DFT results

Compound & Case & Functional & Remark & Result \\
\hline
Ga interstitial near the amorphous Al2O3/amorphous InGaZn4O7 interface & 4.7 Å into the amorphous Al2O3 from interface 1, bonded to 5 O at charge +3, bonded to 1 Al + 2 O at charge +1 & hybrid DFT (HSE06) & one site in one model; one charge is only metastable; not converged with the cell's size; this method missed its lab check; includes rebonding & optical (vertical) transition level ε_opt(+2→+3) with respect to the valence band maximum of amorphous InGaZn4O7 0.28 eV; E_relax after vertical transition (+2 → +3) 3.29 eV; ΔQ (+3/+2) 21.5 amu^½ Å \\
N substituting for O near the a-HfO2/a-InGaZn4O7 interface & d = 6.5 Å from interface 2 into a-InGaZn4O7, first shell 1 Ga / 1 In / 2 Zn & hybrid DFT (HSE06) & one site in one model; a metastable level; the glass itself may hold the carrier; includes a wider rearrangement of the stack; not converged with the cell's size; this method missed its lab check; includes rebonding & optical (vertical) transition level ε_opt(+1→+2) with respect to the valence band maximum of amorphous InGaZn4O7 0.53 eV; E_relax after vertical transition (+1 → +2) 1.55 eV; ΔQ (+2/+1) 6.2 amu^½ Å \\